Simulation summary

[DFT (LDA)] ZrSeTe (P6₃mc): formation energy = -1.0 eV atom⁻¹
[DFT (LDA)] AlB3P4 (P-43m), +3% uniaxial strain along [111]: calculated E_gap = 0.6 eV
[DFT-PBEsol] GaInAs₂ (R3m), constrained to the InGaP₂ lattice (remark: without LO-TO splitting): maximum zone-center phonon frequency (no LO-TO splitting) = 285 cm⁻¹
[r²SCAN+SOC] HfTa2Nb2C5 (P-1), C2/m order (remark: doubtful: it includes the strain energy of another functional's geometry): energy relative to the Cm ordering = 0.132 meV per atom
[PET-OMat-S+D3(BJ) (machine-learned potential)] InGa3Te2Se2 (P3m1): C44 = 11.01 GPa, Poisson's ratio (Hill) = 0.251
[DFT-PBE] Al₂Mo (Fm3̄m) (remark: doubtful): largest on-site spin moment = 1.089 Bohr magnetons
[DFT (LDA)] CoZrSi₄ (Amm2): average DOS within approximately ±0.2 eV of the Fermi level = 0.544 states/eV per atom
[r²SCAN+D3(BJ)] Bi₃Sb₃Se₄S₂ (P3m1), under 1.5 GPa pressure: a = 4.072 Å, c = 22.50 Å, D_calc = 7.051 g/cc, average nearest-neighbor distance ⟨dNN⟩ = 2.826 Å, minimum first-shell distance around Se = 2.806 Å, longest Se bond length in the first coordination shell = 3.057 Å
[DFT-r2SCAN] IrAl2 (P4/mmm) (remark: without LO-TO splitting): maximum zone-center phonon frequency (no LO-TO splitting) = 380 cm⁻¹
[DFT-PBEsol] Ti₂CaBaO₆ (Fm3̄m), constrained to the BaSrTi₂O₆ lattice: G_VRH = 109.6 GPa, E_VRH = 271.1 GPa, C11 = 314.2 GPa, C12 = 100.3 GPa, C44 = 111.4 GPa
[PBE+U] GaMn₃Li₄O₈ (C2): magnetic moment per atom = 0.2 μB per atom
[DFT (LDA)] antifluorite potassium selenide: effective mass of electrons = 0.30 m_0
[DFT-PBE] Si₂GeSn (Pm), (010) biaxial strain, ε = +3%: longest Si bond length in the first coordination shell = 2.722 Å, strain perpendicular to the (010) plane = -1.501 %
[MACE-MPA-0 (machine-learned potential)] Pd₂PtCoSi₄ (Pm), +0.75% strain applied along the [001] axis: energy relative to the unstrained structure = 0.348 meV per atom, uniaxial tensile stress (negative in compression) = 1.062 GPa
[DFT-r2SCAN] Sn₈AuCu (C222): average volume per atom = 25 Å^3/atom
[DFT-PBEsol] antimony selenide, freestanding sheet: calculated E_gap = 0.5 eV
[DFT-PBE] Sr₃Ba₃Cs₂ (R3m), +2% strain applied along the [0001] axis: average DOS within approximately ±0.2 eV of the Fermi level = 1.659 states/eV per atom, energy relative to the unstrained structure = 1.085 meV per atom, uniaxial tensile stress (negative in compression) = 0.308 GPa
[DFT-PBEsol] SnSi₂O₆ (C222): formation energy = -2.3 eV atom⁻¹
[DFT-PBEsol] WAs (P63mc): average DOS within approximately ±0.2 eV of the Fermi level = 0.969 states/eV per atom
[DFT-r2SCAN] MoNbTaP₃ (P3m1): calculated E_gap = 0.0 eV
[PBEsol+D3] Cd₂SeSO₈ (Pm), +2% biaxial strain in (001), no Poisson relaxation: calculated E_gap = 1.9 eV
[EAM (force field)] Mo₃Ta (Pm3̄m): frequency of the lowest Γ-point optical mode (negative values denote imaginary frequencies) = 122.7 cm⁻¹
[DFT-PBEsol] tetragonal WSi2 (I4/mmm): average DOS within approximately ±0.2 eV of the Fermi level = 0.089 states/eV per atom
[DFT-PBE] AlNi₇La₂Ge₂ (P2/m): a = 5.167 Å, lattice constant b = 4.051 Å, c = 8.797 Å, ∠(a, c) of the conventional cell = 91.10 °